- A15 Nb$_{3}$Pt, W replacing Nb (W$_{\mathrm{Nb}}$), on 1 of 24 sublattice sites: DFT-HSE06 (remark: doubtful: it includes the strain energy of another functional's geometry) substitution energy 0.80 eV
- rhombohedral Ca$_{2}$PdAl$_{3}$ (space group R-3m, #166), Ge replacing Al (Ge$_{\mathrm{Al}}$), on 1 of 12 sublattice sites: DFT-r2SCAN substitution energy -0.25 eV
- 2H-NbSe$_{2}$, Hf replacing Nb (Hf$_{\mathrm{Nb}}$), on 1 of 8 sublattice sites: DFT-r2SCAN (remark: doubtful: it includes the strain energy of another functional's geometry) substitution energy -0.84 eV
- tetragonal AlAs (space group P4$_{2}$/mnm, #136), Se replacing As (Se$_{\mathrm{As}}$), on 1 of 16 sublattice sites: WC (remark: doubtful: it includes the strain energy of another functional's geometry) substitution energy 0.40 eV